Computed values

CaScPt2Zn2 (P-3m1) by r2SCAN -> resistivity times mean free path along worst axis 17.8 ×10⁻¹⁶ Ω m²